Computed values

r2SCAN+U gives Co$_{2}$O$_{6}$Te [No. 136] (at 300 K) a lattice contribution to the thermal conductivity of 43 W/(m K), an isotopically pure κ$_{ph}$ of 44 W/(m K), a κ$_{L}$ at 100 nm grain size of 21 W/(m K), a lattice thermal diffusivity of 15 mm²/s, an isochoric heat capacity per unit volume of 2.92 MJ/(m³ K) and an anharmonic linewidth/frequency (heat-capacity-weighted, %) of 0.48.
r²SCAN predicts that Al$_{2}$O$_{3}$ [No. 12] (at 600 K) has an a-axis lattice thermal conductivity of a single 100 nm grain of 4.2 W/(m K), a lattice thermal conductivity along the b axis within a single 100 nm grain of 6.5 W/(m K) and a lattice thermal conductivity along the c axis within a single 100 nm grain of 5.7 W/(m K).
r2SCAN+SOC gives electrons in ordered GaSb$_{0.125}$As$_{0.875}$ [No. 216] (remark: The undoped crystal's own electrons and holes change the coefficient by 10 μV/K or more up to 10¹⁸ per cm³ at 900 K, and the second set's often at heavier doping and lower temperature too. Those values hang on the gap, and on giving electrons and holes the same relaxation time. r2SCAN usually makes a gap too narrow. HSE06 gives these bands a gap of 0.83 eV) a Seebeck coefficient at 600 K and a carrier concentration of 1e+18 cm⁻³ of -208 μV/K and a Seebeck coefficient at 600 K and a carrier concentration of 1e+19 cm⁻³ of -86 μV/K.
r²SCAN predicts that HP3-S$_{2}$Si has an average longitudinal optical (LO) phonon energy of 55 meV.
r2SCAN+SOC predicts that electrons in BaGa$_{4}$O$_{7}$ [No. 31] has a Seebeck coefficient at 300 K and a carrier concentration of 1e+18 cm⁻³ of -362 μV/K, a Seebeck coefficient at 300 K and a carrier concentration of 1e+19 cm⁻³ of -176 μV/K and a Seebeck coefficient at 300 K and a carrier concentration of 1e+20 cm⁻³ of -51 μV/K.
r2SCAN+rVV10 and r2SCAN predicts that AlCdCl$_{4}$ [No. 2] has a Fröhlich polaron constant α of conduction electrons of 3.54, a polaron binding energy for electrons of 81 meV, an electron-polaron mass m$_{pol}$ of 1.7 m₀ and an average longitudinal optical (LO) phonon energy of 22 meV.
HSE06+SOC predicts that electrons in olivine-type Ca$_{2}$GeS$_{4}$ has a peak relaxation-time-normalized power factor at 300 K of 8.7 ×10¹⁰ W/(m K² s), a peak relaxation-time-normalized power factor at 600 K of 18 ×10¹⁰ W/(m K² s) and a peak relaxation-time-normalized power factor at 900 K of 25 ×10¹⁰ W/(m K² s).
r²SCAN gives α-Sn2P2O7 [P21/c] a mean ε$_{∞}$ of 3.37.
r²SCAN predicts that NNb [No. 109] has an average longitudinal optical (LO) phonon energy of 68 meV.
r2SCAN+SOC gives CaO$_{12}$Pd$_{3}$Ti$_{4}$ [No. 204] (remark: The undoped crystal's own electrons and holes change the coefficient by 10 μV/K or more up to 10¹⁹ per cm³ at 600 K and up to 10²⁰ at 900 K, and the second set's often at heavier doping and lower temperature too. Those values, of which some even have their sign reversed, hang on the gap, and on giving electrons and holes the same relaxation time. r2SCAN usually makes a gap too narrow. HSE06 gives these bands a gap of 2.12 eV; The holes are so heavy that they may hop rather than move in bands, which the calculation assumes) an undoped thermopower S at 600 K with relaxation time inversely proportional to the DOS of -626 μV/K and an undoped thermopower S at 900 K with relaxation time inversely proportional to the DOS of -451 μV/K.
r2SCAN and r2SCAN+rVV10 predicts that LiClO4·3H2O [P63mc] has a largest linear electro-optic coefficient of 1.76 pm/V, a maximum n³r of 5.63 pm/V and a highest n³r normalized by the relative permittivity in the field direction of 0.94 pm/V.
HSE06+SOC predicts that BaGaHSn [No. 156] has an undoped conductivity σ divided by scattering time τ at 600 K of 0.0039 ×10¹⁸ per Ω m s and an undoped conductivity σ divided by scattering time τ at 900 K of 0.081 ×10¹⁸ per Ω m s.
r²SCAN predicts that Hf$_{2}$N$_{2}$O [No. 1] has a maximum thickness-shear-mode (TSM) coupling coefficient k² of 0.2 %, a maximum e$_{31}$,f of a clamped film of 0.29 C m⁻² and a maximum harvesting FOM (e$_{31}$,f)²/(ε_0ε_r) of 0.37 GPa.
r2SCAN+rVV10 and r2SCAN predicts that Ga$_{2}$Se$_{3}$TeZn [No. 1] (remark: signs depend on the cell's orientation) has a piezoelectric polarisation per unit strain, e$_{11}$ of 0.05 C m⁻², a piezoelectric polarisation per unit strain, e$_{12}$ of 0.01 C m⁻², a piezoelectric polarisation per unit strain, e$_{13}$ of 0.01 C m⁻², a piezoelectric polarisation per unit strain, e$_{14}$ of -0.05 C m⁻², a piezoelectric polarisation per unit strain, e$_{15}$ of -0.06 C m⁻² and a piezoelectric polarisation per unit strain, e$_{16}$ of 0.02 C m⁻².
r2SCAN+U predicts that Bi$_{2}$CrFeO$_{6}$ [No. 146] has a mean Bi on-site force constant of 170 N/m, a mean Fe on-site force constant of 225 N/m, a mean Cr on-site force constant of 330 N/m and a mean O on-site force constant of 162 N/m.
r2SCAN+rVV10 and r2SCAN predicts that rhombohedral GeSb$_{2}$Te$_{4}$ has a mean ε$_{∞}$ of 43.21.
r2SCAN+U predicts that CoMg$_{5}$O$_{6}$ [No. 12] (at 600 K) has a median mean free path of heat-carrying phonons of 27 nm, a median speed of heat-carrying phonons of 5.3 km/s and a median heat-carrier lifetime of 4.5 ps.
HSE06+SOC gives holes in HO$_{2}$Y [No. 11] a Seebeck coefficient at 300 K and a carrier concentration of 1e+18 cm⁻³ of 602 μV/K, a Seebeck coefficient at 300 K and a carrier concentration of 1e+19 cm⁻³ of 405 μV/K, a Seebeck coefficient at 300 K and a carrier concentration of 1e+20 cm⁻³ of 214 μV/K and a Seebeck coefficient at 300 K and a carrier concentration of 1e+21 cm⁻³ of 57 μV/K.
r2SCAN+U predicts that NiPdGaF6 [C2/c] has a single-axis rms displacement u$_{rms}$ (Ni, 0 K) of 0.044 Å, a single-axis rms displacement u$_{rms}$ (Pd, 0 K) of 0.043 Å, a single-axis rms displacement u$_{rms}$ (Ga, 0 K) of 0.041 Å and a single-axis rms displacement u$_{rms}$ (F, 0 K) of 0.064 Å.
r2SCAN+rVV10 and r2SCAN predicts that ordered AgGa$_{0.5}$Al$_{0.5}$Se$_{2}$ [No. 82] has a second-order elastic constant C$_{16}$ of 0.3 GPa.
r2SCAN+rVV10 predicts that LaScSe$_{3}$ [No. 62] (at 300 K) has a median group velocity of heat-carrying phonons along the direction of highest thermal conductivity of 1.3 km/s and a τ$_{median}$ of heat carriers along the axis of largest κ of 4.6 ps.
r²SCAN predicts that Ca$_{3}$Cu$_{2}$O$_{5}$ [No. 71] has an average Ca vibrational frequency ω$_{av}$ of 221 cm^-1, an average Cu vibrational frequency ω$_{av}$ of 231 cm^-1 and an average O vibrational frequency ω$_{av}$ of 374 cm^-1.
r²SCAN gives CoLaSi$_{3}$ [No. 107] a Δ$_{SC}$ of 0.060 meV, a London length λ$_{L}$ of 61 nm, a ξ of 1300 nm, an electronic heat capacity coefficient renormalised by electron-phonon coupling of 6.1 mJ/(K² mol of formula units), a D(E$_{F}$) including both spins of 0.37 per eV per atom and a ħω_p of 3.8 eV.
r²SCAN gives GeMgN$_{2}$ [No. 122] (at 300 K) an a-axis lattice thermal conductivity of a single 100 nm grain of 25 W/(m K), a lattice thermal conductivity along the b axis within a single 100 nm grain of 25 W/(m K) and a lattice thermal conductivity along the c axis within a single 100 nm grain of 29 W/(m K).